LaRhH6 (R-3m) by PET-OMAD-S (machine-learned potential) (remark: doubtful: it relaxed to a cell whose proportions differ from the given one's by over 8%) → compression modulus 135 GPa
ordered WSe0.75S0.25Te (Pm) by rVV10 → compression modulus 46 GPa
ordered Sn0.25Ge0.375Si0.375 (Amm2) by DFT (LDA) → compression modulus 71 GPa
cubic perovskite CaNbO3 by DFT-PBEsol → compression modulus 192 GPa
Be2Cd3Te5 (I-4m2) by DFT-PBEsol → compression modulus 48 GPa
MoPt2Ag (P4/mmm) by DFT-PBEsol → compression modulus 224 GPa
TiNb4CN4 (P3m1) by MACE-MPA-0 (machine-learned potential) → compression modulus 332 GPa
W3Al4 (I4/mmm) by DFT (r2SCAN) → compression modulus 180 GPa